Simulation summary

DFT (r2SCAN) gives SrYSnSb3 [P3m1] an energy above the convex hull of competing phases of 38 meV per atom, a cohesive energy per atom of 3.64 eV per atom and a density of states at the Fermi energy of 0.21 per eV per atom.
r²SCAN+U predicts that CdMn3Ti2O8 [#17] has a total magnetic moment per atom of 0.00 μB/atom.
derived from r²SCAN and from the RPA on formation and cohesion (on r²SCAN's orbitals) predicts that CaIn2 [#227] has an absolute difference between the RPA and DFT formation energies of 0.12 eV per atom.
r²SCAN+rVV10 gives CaY2Po4 [C2/m] a density of 6.86 g/cc, an energy above the convex hull of competing phases of 5 meV per atom and a cohesive energy per atom of 4.38 eV per atom.
DFT (r2SCAN) predicts that Cr2Zn [P-3m1] has a largest site-resolved magnetic moment of 2.77 Bohr magnetons, a spontaneous magnetization of 0.00 T, an absolute value of the spin polarization at EF of 0.00 % and a magnetic energy difference ΔE = E_other − EFM (lowest-energy other order) of -268 meV per magnetic atom.
hybrid DFT (HSE06) predicts that Na2CdSiO4 [#121] has a calculated energy band gap of 3.72 eV.
DFT (r2SCAN) predicts that Sn4Ge [Imma] has an E_form of 0.04 eV per atom.
r²SCAN+U predicts that Ni2WO5 [P4mm] has an E_form of -1.51 eV per atom.
r²SCAN+rVV10 gives SrMn2P2 [#62] a total magnetic moment per atom of 0.00 μB/atom.
r²SCAN+rVV10 predicts that CuSnP [#166] has a cell volume per atom of 18.8 Å³ per atom.
DFT (r2SCAN) gives Zn2GeN2 [#4] a total magnetic moment per atom of 0.00 μB/atom.
r²SCAN+U gives Sr2Cu3FeO5 [#63] a calculated energy band gap of 0.98 eV.
r²SCAN+U predicts that ZnFeO2 [Pna21] has a calculated energy band gap of 0.35 eV.
DFT (r2SCAN) gives MgFe2Ni3Sb3 [#156] a shear modulus G of 50 GPa and a Young's modulus E of 131 GPa.
PBEsol+DMFT at 600 K with a fixed double counting predicts that Ca2CuCoN2 [#47] (double counting: fixed, bands: pbesol, kelvin: 600) has a magnetic-ion contribution to the states at the poorer edge of the DMFT gap (0 if there is no gap or a wide band sets it) of 0.00 %.
DFT (r2SCAN) predicts that Ca2GaSnN3 [#12] has a calculated minimum direct band gap of 0.72 eV.
DFT (r2SCAN) gives La2YRhO6 [#15] a density of 6.19 g/cc, an energy above the convex hull of competing phases of 21 meV per atom and a cohesive energy per atom of 6.51 eV per atom.
DFT (PBEsol) gives CaMgCo2N2 [P-4m2] a total magnetic moment per atom of 0.00 μB/atom.
r²SCAN+rVV10 predicts that HfTiSe3 [#11] has a total magnetic moment per atom of 0.00 μB/atom.
r²SCAN+rVV10 gives CoAu2Mo2Te5 [#2] an E_form of -0.16 eV per atom.
DFT (r2SCAN) predicts that Cu2ZrO5 [#11] has a total magnetic moment per atom of 0.00 μB/atom.
r²SCAN+rVV10 gives Ti3Te7 [#11] a density of 6.16 g/cc, an energy above the convex hull of competing phases of 27 meV per atom, a cohesive energy per atom of 3.95 eV per atom and a density of states at the Fermi energy of 0.37 per eV per atom.
r²SCAN+rVV10 gives Zn3Sb2As4 [#227] a density of 6.48 g/cc, an energy above the convex hull of competing phases of 262 meV per atom, a cohesive energy per atom of 2.44 eV per atom and a density of states at the Fermi energy of 0.29 per eV per atom.
DFT (r2SCAN) predicts that LiInGe2 [#194] has a calculated energy band gap of 0.00 eV.